DFT results

HSE06 predicts that Os incorporated on the Si sublattice in alpha-quartz silicon(IV) oxide (charge -1, spin 3/2, about C2 symmetry, nucleus: Os with 4 O at 1.93 to 1.94 Å, part of the defect and with the most spin) (remark: transition-metal guests' couplings missed their lab check; the orbital term is left out, and may be large; the isotropic part lacks core polarization; in a test radical the isotropic part was over 25% off the all-electron value) has a b(¹⁸⁹Os) (with A∥ = a + 2b) of -12.0 MHz. transition-state theory on PBE0-D3(BJ) with Lindemann falloff predicts that the gas-phase reaction Sc(Me-amd)3 → Sc(Me-amd)2(CH3) + CH3NCNCH3 (Me-amd: N,N'-dimethylacetamidinate) (remark: the same calculation in ωB97M-V missed its lab check on main-group rates; the saddle lies below the separated products; a bond opens before this saddle, over an unknown barrier) has a log10 of an upper bound on the rate constant in s⁻¹ at 300 °C, in 100 Pa of N2 of -8.4. r²SCAN molecular dynamics predicts that one impact of a neutral 25 eV Xe atom on bare Cu(111) (incident along the normal, on a line that passes 0.71 Å from Cu at the top and 1.90 Å from Cu at the top, slab at 0 K, depths below the host's highest atom, negative above it) (remark: one trajectory, not a mean) has a kinetic energy of the projectile at t = 1.3 fs of 25.05 eV, a kinetic energy of the projectile at t = 11.6 fs of 25.04 eV, a kinetic energy of the projectile at t = 22.3 fs of 24.95 eV, a kinetic energy of the projectile at t = 33 fs of 24.33 eV, a kinetic energy of the projectile at t = 44.2 fs of 20.04 eV and a kinetic energy of the projectile at t = 51.9 fs of 11.72 eV. r²SCAN+rVV10 gives the etch step (*N)2(*NH)SiH + HF(g) + HF(g) → (*N)2SiHF···*NH2 + HF(g) (HF adding across the Si-N back bond (to *NH), with a second HF as the proton's relay) on β-Si3N4(0001) surface with 6.0 Si-H and 6.0 NH groups per nm² (1.50 nm² cell) (remark: this method missed its lab check on barriers) a reaction barrier measured from the adsorbed initial state of 0.57 eV, a transition-state energy minus the sum of the isolated reactant energies of -0.48 eV, an E(TS) − E(adsorbed products) of 0.11 eV and an effective barrier (largest energy rise from an earlier to a later state along the pathway, including desorption) of 1.03 eV. HSE06 predicts that a pair made of Y incorporated on the Al sublattice and Y incorporated on the Al sublattice in alpha-aluminum(III) oxide (in its lowest form at each charge) (remark: the supercell may bias an open shell's anisotropy; not checked against measurements) has a dE_f/dε_∥ ((001) biaxial strain, tension positive, charge state -1, EF = E_VBM) of -957 meV/%, a strain derivative of the defect formation energy for uniaxial stress along [100] (tensile strain positive), charge state -1, EF at the VBM, minimum over defect orientations of -392 meV/% and a formation energy change per unit tensile strain under [100] uniaxial stress, highest value over orientations, q = -1, EF at the valence band maximum of -278 meV/%. rev-vdW-DF2 predicts that solid Ga(CH2SiMe3)3 (CH2SiMe3 has SMILES C[Si](C)(C)[CH2-]) (molecular crystal, space group P-1, 2 formula units per primitive cell, hypothetical packing copied from the In analogue) (remark: this method missed its lab check on differences between like compounds; probably too high, as the crystal has no thermal expansion or disorder) has a molar sublimation entropy Δ_subS_m(298 K, 1 bar) of 278 J/(mol K). r²SCAN on PBEsol geometries predicts that a random distribution of V on the Ni sublattice of NiSi (nickel monosilicide) [Pnma] (12.0 per 100 lattice sites, or 24% of the Ni sites, begun with parallel moments) (remark: some moments ended antiparallel, which may not be the lowest order; a cell changed shape, which a film might not allow; this functional tends to overestimate metals' moments) has an average magnitude of the atomic magnetic moments of 0.08 Bohr magnetons and a maximum absolute atomic magnetic moment of 1.08 Bohr magnetons. PBEsol predicts that randomly distributed Ti_Al substitutional defects in RhAl (rhodium aluminide) [Pm-3m] (2.8 per 100 lattice sites, or 6% of the Al sites) has a ρ of 8.23 g/cm^3 and a volumetric strain with respect to the ideal crystal with an equal number of sites (error bar of at least 0.5 percentage points) of 0.9 %. HSE06 predicts that Li on Ga's site in β-Ga2O3 [C2/m] (charge +1, spin 3/2, on the Ga site with 4 O at a mean 1.84 Å, about Cs symmetry, nucleus: Ga with 4 O at 1.82 to 1.89 Å, 3.54 Å from the atom with the most spin, mean of 2 alike) (remark: the ground state is unsure; the sign means little, as η is near 1) has a CQ(⁶⁹Ga) of -23.7 MHz and a η_EFG of 0.99. r2SCAN predicts that AlAs (aluminium arsenide) [F-43m] (under a constant hydrostatic tension of 2 GPa, in tension along [111], other stresses relaxed, stress and strain counted from the hydrostatic state) has a strain enthalpy at 15% tensile strain of 171.4 meV/atom and a strain enthalpy at 17.5% tensile strain of 216.7 meV/atom. RPBE at r²SCAN's lattice predicts that Al incorporated on the Y sublattice in cubic yttrium sesquioxide [Ia-3] (charge 0, C2 symmetry) has an average distance between the defect Al atom and 4 neighboring O atoms of 1.886 Å. PBEsol predicts that one Sb adatom on pristine θ-TaN(0001) with Ta termination (unreacted with the surface) (remark: the same calculation in r2SCAN+rVV10 missed its lab check) has a binding energy relative to the free atom (positive = bound) of 5.30 eV. PBEsol gives Ti48C12N40 with an amorphous structure (melt-quenched) (remark: some light atoms bonded to each other; a learned potential made the glass) a typical nearest-neighbour C–C separation of 1.91 Å, a typical interatomic distance from carbon to the closest nitrogen of 2.74 Å, a typical interatomic distance from carbon to the closest titanium of 2.05 Å, a typical nearest-neighbour N–N separation of 2.72 Å, a typical interatomic distance from nitrogen to the closest titanium of 1.97 Å and a typical nearest-neighbour Ti–Ti separation of 2.77 Å. ωB97X-D3(BJ) predicts that the product complex of the gas-phase silylation Ru(CH2CHCH2)2(cod) + SiH4 → Ru(CH2CHCH2)(SiH3)(cod) + CH3CHCH2 (singlet; cod: 1,5-cyclooctadiene) has a ΔS(298 K, 1 bar) relative to separated reactants of -143.5 J/(mol K), a C–Si bond length for the shorter additional bond between the two reactants of 2.64 Å, a Mayer BO (C-Si, shorter additional reactant–reactant bond) of 0.20, a d(C–Si) of the longer extra bond linking the two reactants of 2.70 Å, a Mayer bond order of the longer additional C-Si bond between the two reactants of 0.14 and a sum of Hirshfeld charges on the atoms of the first reactant of 0.14 e. HSE06 predicts that V_O–2F complex near the interface of a-Al2O3 on a-SiO2 (1.7 Å into the amorphous SiO2 from interface 1) (remark: one site in one model; its depth differs with its charge) has a net spin magnetic moment in charge state +2 of 0.00 Bohr magnetons. vdW-DF2 gives methanol on clean Nb(110) (coverage 0.81 per nm², reacted: split into CH3O (on Nb) and H (on Nb), 1 O-H bond opened) (remark: the same calculation in r2SCAN+rVV10 missed its lab check; other products may be lower) a ΔE_ads, reactive, from the gas phase (exothermic < 0) of -2.98 eV. r2SCAN gives Ti on Si's site next to a vacancy of C in 4H-SiC [P63mc] (in its lowest form at each charge) (remark: the spin is unsure; not checked against measurements) a trap level Et − Ev (0/+) of 0.99 eV, a ∂(ε(+1/0) − E_VBM)/∂P of -3 meV/GPa and a ∂(E_CBM − ε(+1/0))/∂P of 6 meV/GPa. HSE06 on r²SCAN geometries predicts that an extra Ga atom in amorphous HfO2 (charge +1, Fermi level at mid-gap, mean over cells' lowest sites) (remark: not checked against measurements; a learned potential made the glass; the glass settled further in some cells) has a solution energy relative to an isolated Ga atom of -1.82 eV. HISS gives a pair made of N incorporated on the O sublattice and N incorporated on the O sublattice in monoclinic hafnium(IV) oxide [P21/c] (on the O site with 3 Hf neighbours at a mean 2.08 Å and the O site with 3 Hf neighbours at a mean 2.08 Å, net spin 1 μB at charge +3 and 2 μB at charge +2, in a metastable form at charge +2) (remark: it has rearranged away from the named sites; the host also self-traps holes; such values missed their lab check) a full width at half maximum of the emission band at 0 K for hole capture at charge +2 of 0.63 eV. PBEsol ΔSCF on r²SCAN+rVV10 geometries predicts that a C atom (bonded to 3 H and O; one of 4 alike) of intact adsorbed Ti(OMe)4 on adsorbate-free Rh(111) (coverage 1.01 per nm²) (remark: not checked against measurements) has a core-level C 1s binding-energy shift (relative to C bonded to 3 H and O in gaseous Ti(OMe)4, after adding the adsorbate-free surface's work function) of -1.27 eV. harmonic transition-state theory on RPBE//rev-vdW-DF2 gives the reaction MoCp2Cl2* + H* → MoCp2Cl* + HCl* on Mo(110) (remark: the barrier may be far too high, as the path may not begin at the reactant's lowest pose; the path's real top is probably higher; probably too high; only an estimate, as no saddle converged) a base-10 logarithm of the per-site forward rate constant in s⁻¹ at 200 °C and unit coverages of -13.4, a base-10 logarithm of the per-site forward rate constant in s⁻¹ at 300 °C and unit coverages of -8.4 and a base-10 logarithm of the per-site forward rate constant in s⁻¹ at 400 °C and unit coverages of -4.9. LDA predicts that rutile-structured TiO2 with 2 lanthanum substituted for titanium and 1 missing oxygen atom per 16 formula units (lowest arrangement found, stress-free, space group P1, the ideal rutile cell's axes a ≤ b) (remark: not checked against measurements; the rutile cell is partly reconstructed; the rutile cell can't hold a distortion that may lower it; undoped rutile TiO2 comes out much too soft; includes local shifts around the defects) has an average polar displacement of Ti along a of 0.006 Å and an average polar displacement of Ti along b of 0.019 Å. HSE06 predicts that Ga on Sn's site next to Sb on Sn's site in rutile SnO2 [P42/mnm] (charge +1, spin 1/2, about Cs symmetry, nucleus: Sn with 6 O at 2.05 to 2.09 Å, 4.72 Å from the atom with the most spin, mean of 2 alike) (remark: the isotropic part lacks core polarization) has a ¹¹⁹Sn isotropic hyperfine parameter of 18.8 MHz and a ¹¹⁹Sn dipolar hyperfine coupling T (A∥ = a_iso + 2T) of -1.07 MHz. rev-vdW-DF2 predicts that SiH2CH3 adsorbed on Si-terminated CoSi2(111) precovered with 5.4 Co per nm² (1.12 nm² cell) has a Si-H bond length of the adsorbed species of 1.69 Å.